Bi₃AsS₃ (R3m, #160); r2SCAN+D4; ρ_calc 6.70 g/cm^3; energy relative to competing phases 80 meV atom⁻¹
Li₂Co(CO₃)₂ (Fdd2, #43); r2SCAN+U; ρ_calc 2.69 g/cm^3; energy relative to competing phases 42 meV atom⁻¹
V₂NH (R3̄m, #166); r2SCAN meta-GGA; ρ_calc 6.06 g/cm^3; energy relative to competing phases -3 meV atom⁻¹; cohesion energy 4.96 eV/atom; total density of states (TDOS) at E_F 0.43 per eV per atom
InGaSnO₅ (P2/m, #10); r2SCAN meta-GGA; ρ_calc 6.20 g/cm^3; energy relative to competing phases 15 meV atom⁻¹; cohesion energy 4.76 eV/atom
NaV₃O₇ (Pmn2₁, #31); r2SCAN+U; ρ_calc 3.47 g/cm^3; energy relative to competing phases 31 meV atom⁻¹
Pd3Si (Pnma); r2SCAN meta-GGA; ρ_calc 9.94 g/cm^3; energy relative to competing phases -52 meV atom⁻¹; cohesion energy 4.85 eV/atom; total density of states (TDOS) at E_F 0.20 per eV per atom; vs expt.: density 10.12 g/cm³ (Fe3C type)
Rb₂S₅ (rubidium pentasulfide) (P2₁2₁2₁, #19); r2SCAN+rVV10; ρ_calc 2.83 g/cm^3; energy relative to competing phases -17 meV atom⁻¹; cohesion energy 3.18 eV/atom; vs expt.: density 2.618 g/cm³ (rhombic, 288 K)
Mg2PbSiAs4 (I-4); r2SCAN+rVV10; ρ_calc 4.68 g/cm^3; energy relative to competing phases 73 meV atom⁻¹; cohesion energy 3.29 eV/atom
ScNi2In (Fm-3m); DFT (PBEsol); ρ_calc 7.79 g/cm^3; energy relative to competing phases 7 meV atom⁻¹; total density of states (TDOS) at E_F 0.60 per eV per atom
CaV₂O₆ (calcium metavanadate) (C2/m, #12); r2SCAN meta-GGA; ρ_calc 3.57 g/cm^3; energy relative to competing phases 7 meV atom⁻¹; cohesion energy 5.97 eV/atom
Cu₂BeSiTe₄ (I4̄2m, #121); r2SCAN+rVV10; ρ_calc 5.65 g/cm^3; energy relative to competing phases 33 meV atom⁻¹; cohesion energy 3.54 eV/atom
GaV₂O₆ (Cm, #8); r2SCAN+U; ρ_calc 4.61 g/cm^3